First-principles data

Zr2MnCo4Sn (R-3m) by r²SCAN → density 8.33 g/cm3, energy relative to competing phases 5 meV atom⁻¹, atomization energy per atom 4.93 eV atom⁻¹, DOS at the Fermi level 0.23 per eV per atom
Ba4CuO5 (P2_1/m) by r²SCAN → density 5.42 g/cm3, energy relative to competing phases 45 meV atom⁻¹, atomization energy per atom 5.00 eV atom⁻¹